DFT results

4H-silicon carbide (No. 186), magnesium incorporated on the carbon sublattice (Mg_C), 4H structure, magnesium shifted off the quasicubic carbon site to an interstitial-like position next to the vacancy, 1×10²⁰ defects per cm³ in the +4 charge state, ignoring scattering by free carriers
functional: PBEsol (partly with r²SCAN force constants) + T-matrix and Boltzmann transport
remark: the same calculation in r2SCAN missed its lab check on dopants that give free carriers; the defect's scattering is probably a little low; from a small supercell, whose images affect the defect strongly; rough, as an atom is too loosely held to be harmonic
mean phonon-defect scattering rate from the force-constant change alone (2 THz): 4.2 ns⁻¹
mean phonon-defect scattering rate from the force-constant change alone (3 THz): 22 ns⁻¹
mean phonon-defect scattering rate from the force-constant change alone (4 THz): 15 ns⁻¹
mean phonon-defect scattering rate from the force-constant change alone (6 THz): 140 ns⁻¹
mean phonon-defect scattering rate from the force-constant change alone (8 THz): 180 ns⁻¹
mean phonon-defect scattering rate from the force-constant change alone (12 THz): 220 ns⁻¹